First-principles data

With LAK on r2SCAN geometries, we obtain for a Ga atom (bonded to 4 O; 3.91 Å from the defect) at an O vacancy (charge 0; the missing O was bonded to 2 In and 1 Ga; nearest metals In at 1.0 Å, In at 2.2 Å, Ga at 2.9 Å, Ga at 3.4 Å and Zn at 3.7 Å) in amorphous InGaZnO4 (cooled at 270 K/ps) (remark: such values missed their lab check; a learned potential made the glass; the structure isn't a minimum in HSE06) a quadrupole coupling C_Q of ⁷¹Ga of 24.1 MHz.